First-principles data

Crystal & Space group & Theory & Bulk modulus [GPa] \\
\hline
InHf$_{2}$NS$_{2}$ & R$\bar{3}$m & r2SCAN & 72 \\
TiNb$_{2}$Si$_{6}$ & C222 & r2SCAN & 173 \\
Na$_{3}$GaO(O$_{2}$)$_{2}$ & P$\bar{1}$ & r2SCAN & 51 \\
TiSn$_{3}$O$_{8}$ & Cmmm & r2SCAN & 214 \\
VFePt2 & P4/mmm & r2SCAN & 237 \\
HoMoO4Cl & C2/m, No. 12 & r2SCAN & 82 \\
KTi5TaSi10As2 & Imm2 & r2SCAN & 104 \\
Pt$_{3}$PbSn$_{5}$ & Imm2 & PBEsol & 102 \\
Ti$_{9}$In$_{4}$C$_{6}$ & P6$_{3}$/mmc & r2SCAN & 151 \\
NiMn$_{7}$O$_{16}$ & P2/m & r2SCAN & 246 \\
Mo$_{2}$GaN & P6$_{3}$/mmc & PBEsol & 238 \\
Ca$_{2}$AuSi$_{3}$ & Fmmm & r2SCAN & 76 \\
Bi(HSeO$_{3}$)(SeO$_{3}$) & Cc & r2SCAN+rVV10 & 28 \\
Se2S & C2 & r2SCAN & 13 \\
MgScReN$_{4}$ & P4$_{1}$22 & r2SCAN & 182 \\
MnAl4Cr3O12 & P-1 & r2SCAN+U & 239 \\
Zn$_{3}$AlAsS$_{3}$ & Pmn2$_{1}$ & r2SCAN & 73 \\
SrZn$_{2}$(AsO$_{4}$)$_{2}$ & P2$_{1}$/c & r2SCAN & 63 \\
In$_{4}$Se$_{5}$ & Pbcm & r2SCAN+rVV10 & 20 \\
Mo3N2 & P63/mmc & r2SCAN & 346 \\
Sr$_{3}$CdO$_{4}$ & I$\bar{4}$3m & r2SCAN & 102 \\
RbK2BiSe3 & P2_13, No. 198 & r2SCAN+rVV10 & 17 \\
FeTa$_{2}$N$_{3}$ & P6$_{3}$/mmc & r2SCAN & 309 \\
Sr$_{8}$O$_{7}$(O$_{2}$) & C2/c & r2SCAN & 89 \\